Computed values

## monoclinic Al$_2$Sr$_3$As$_4$ (space group C2/c, monoclinic)
HSE06 with spin-orbit coupling results
E$_g$,dir − E$_g$ (HSE06+SOC): 0.00 eV
decrease in the HSE06 bandgap on including SOC: 0.03 eV

## orthorhombic ZnCu$_2$SiSe$_2$S$_2$ (space group Pmn2$_1$, orthorhombic)
HSE06 with spin-orbit coupling results
E$_g$,dir − E$_g$ (HSE06+SOC): 0.00 eV
decrease in the HSE06 bandgap on including SOC: 0.01 eV

## orthorhombic Bi$_2$MgCa$_2$ (space group Cmc2$_1$, orthorhombic)
HSE06 with spin-orbit coupling results
E$_g$,dir − E$_g$ (HSE06+SOC): 0.32 eV
decrease in the HSE06 bandgap on including SOC: 0.53 eV

## rhombohedral ordered Bi$_2$Se$_{0.5}$S$_{2.5}$ (space group R-3m, rhombohedral)
HSE06 with spin-orbit coupling results
E$_g$,dir − E$_g$ (HSE06+SOC): 0.00 eV
decrease in the HSE06 bandgap on including SOC: 0.65 eV

## monoclinic Rb$_4$BiSbI$_{10}$O$_{30}$ (space group C2, monoclinic)
HSE06 with spin-orbit coupling results
E$_g$,dir − E$_g$ (HSE06+SOC): 0.00 eV
decrease in the HSE06 bandgap on including SOC: 0.27 eV

## rhombohedral Ag$_3$AsSe$_3$ (space group R3c, rhombohedral)
HSE06 with spin-orbit coupling results
E$_g$,dir − E$_g$ (HSE06+SOC): 0.42 eV
decrease in the HSE06 bandgap on including SOC: 0.00 eV

## rhombohedral InSiTe$_3$ (space group R-3, rhombohedral)
HSE06 with spin-orbit coupling results
E$_g$,dir − E$_g$ (HSE06+SOC): 0.14 eV
decrease in the HSE06 bandgap on including SOC: 0.23 eV

## triclinic CaGe$_2$O$_5$ (space group P-1, triclinic)
HSE06 with spin-orbit coupling results
E$_g$,dir − E$_g$ (HSE06+SOC): 0.03 eV
decrease in the HSE06 bandgap on including SOC: 0.00 eV

## trigonal GaAuS$_2$ (space group P3m1, trigonal)
HSE06 with spin-orbit coupling results
E$_g$,dir − E$_g$ (HSE06+SOC): 0.44 eV
decrease in the HSE06 bandgap on including SOC: 0.10 eV

## Bi7InGe6O24 (space group R3)
HSE06 with spin-orbit coupling results
E$_g$,dir − E$_g$ (HSE06+SOC): 0.17 eV
decrease in the HSE06 bandgap on including SOC: 0.21 eV

## SbAs3Te6 (space group P21/m)
HSE06 with spin-orbit coupling results
E$_g$,dir − E$_g$ (HSE06+SOC): 0.04 eV
decrease in the HSE06 bandgap on including SOC: 0.13 eV